Calculated properties

Al6Re (Cmcm), off-stoichiometric, +0.2 at.% Al by PBEsol + dilute-defect thermodynamics (remark: the same calculation in r2SCAN missed its lab check on diffusion in compounds) → Q_eff for Al vacancy-mediated diffusion, ∥ b, 300 °C (E_f + Em) 2.00 eV, Ea^eff (Al_i, b axis, 300 °C), formation + migration 1.75 eV